Computed values

[DFT (r2SCAN)] ordered Mg₀.₁₂₅Cd₀.₅Zn₀.₃₇₅O (#156), neutral vacant Zn site (Va_Zn) (site 1 of 3), calculated in a cell of 48 atoms: net spin magnetization integrated over the cell = 1.995 μ_B, maximum site-projected spin moment = 0.635 μ_B
[DFT (PBEsol)] Fe₆Co(001) surface (#139), thickness t = 9.8 Å: mean nearest-neighbour distance = 2.408 angstrom, separation of the film's two opposite outermost atomic planes = 8.393 angstrom, smallest interatomic separation = 2.398 angstrom
[MACE-MPA-0 (machine-learned potential)] Ca2ScO3 (Immm), (001) surface, 9.9 Å film: E_surf = 0.54 J m-2
[DFT (LDA)] Sc2AlSi2 (P4/mbm): ΔHf = -0.81 eV/atom
[DFT (LDA)] Pt₂AgZn₂, (100) slab, film thickness ~7 Å, plane indexed on the ordered lattice, Ni replacing the outermost Pt atoms: vacuum work function = 4.59 eV
[hybrid DFT (HSE06)] Y₂ZrO₅ (#15), neutral vacant Zr site (Va_Zr), supercell size: 32 atoms, reference: pure elements (remark: doubtful: it includes the strain energy of another functional's geometry): defect formation energy = 16.21 eV
[CHGNet 0.3.0 (machine-learned potential)] Ti₂NbVO₈(100) surface (#44), thickness t = 9.8 Å: E_surf = 0.64 J m-2
[MACE-MPA-0 (machine-learned potential)] MnRuBi₂P₂ (#6): Voigt–Reuss–Hill shear modulus = 31.47 GPa, E_VRH = 76.27 GPa, highest phonon frequency at q = 0 for the cell used in the calculation = 250.9 1/cm, excess enthalpy over a mechanical mixture of P2/m MnRuP₄ and P2/m MnRuBi₄ = 81.71 meV/atom, Voigt-Reuss-Hill Poisson ratio ν_VRH = 0.212, longitudinal wave speed cL in a polycrystal = 3.129 km/s
[DFT (r2SCAN)] Mg₅Ni₃O₈ (#166), neutral vacant O site (Va_O) (next to 4 Mg and 2 Ni), supercell size: 32 atoms, reference: pure elements: defect formation energy = 6.23 eV
[hybrid DFT (HSE06)] SrCoNiP2 (I-4m2), (100) surface, 3.8 Å film (remark: doubtful): VBM depth below vacuum = 5.03 eV
[DFT (PBEsol)] Sc₃Pd₁₂Sb (#123), neutral vacant Sc site (Va_Sc) (site 2 of 2), supercell size: 32 atoms, reference: pure elements: defect formation energy = 5.26 eV
[DFT (PBEsol)] ordered Ba₀.₂₅Ca₀.₇₅Al₂ (#8), neutral vacant Al site (Va_Al) (site 1 of 6), calculated in a cell of 36 atoms: average DOS within approximately ±0.4 eV of the Fermi level = 0.513 states/eV per atom